DFT results

[HSE06 on r²SCAN geometries] amorphous InGaZnO4 of low density (5.24 g/cm³), O atom (bonded to 1 In and 2 Ga; 2.94 Å from the defect) at interstitial H (charge -1; as a hydroxyl; nearest metals Ga at 2.4 Å, Zn at 2.5 Å, Ga at 2.6 Å, Zn at 2.6 Å and Zn at 3.0 Å) (remark: such values missed their lab check; a learned potential made the glass; metals trap two of the electrons, and in HSE06 such forms are almost never as stable as charge +1; includes a lasting rearrangement of the glass): ¹⁷O quadrupolar coupling constant C_Q = 5.06 MHz